crystal	system	method	remark	initial-state O 1s core-level shift (CLS) from the mean O binding energy in the defect-free film [eV]	ΔE$_{B}$(O 1s, initial state) with respect to the same site in the defect-free cell [eV]
a-InGaZnO$_{4}$ model prepared by cooling at 3 K/ps	O atom (of a hydroxyl; neighbours In at 2.17 Å (which has 6 O), In at 2.18 Å (6 O), In at 2.37 Å (4 O); H at 0.990 Å; 0.99 Å from the defect) at interstitial H (charge -1; as a hydroxyl; nearest metals Zn at 2.2 Å, In at 2.6 Å, Ga at 2.6 Å, In at 2.7 Å and In at 2.8 Å)	r2SCAN	not checked against measurements; a learned potential made the glass; metals trap two of the electrons, and in HSE06 such forms are almost never as stable as charge +1; includes a lasting rearrangement of the glass; without the cell's charged background, about 0.2 eV higher per unit of positive charge; with the core hole its sign may differ	0.86	1.29